DFT results

| Formula | Symmetry | Case | Method | Result |
|---|---|---|---|---|
| ordered SnW$_{0.5}$Mo$_{0.5}$Se$_4$ | P3m1, trigonal | in the unit cell of Sn$_2$WMoS$_8$ | r²SCAN+rVV10 | average nearest-neighbor distance 2.591 Å; average Se-site bond length (3 nearest neighbors) 2.592 Å |
| Ga$_3$As$_2$Sb | P6$_3$mc, hexagonal | in the unit cell of Al$_3$As$_2$Sb | DFT (r2SCAN) | average nearest-neighbor distance 2.496 Å; average Ga-site bond length (4 nearest neighbors) 2.533 Å |
| LiLuAg2P2 | P-3m1 | on the lattice of LiLaAg2P2 | hybrid DFT (HSE06) | average nearest-neighbor distance 2.675 Å; average Lu-site bond length (6 nearest neighbors) 2.951 Å |
| In3AuBi4 | I-42m | on the lattice of In3AuSb4 | DFT (r2SCAN) | average nearest-neighbor distance 2.747 Å; average Bi-site bond length (4 nearest neighbors) 2.799 Å |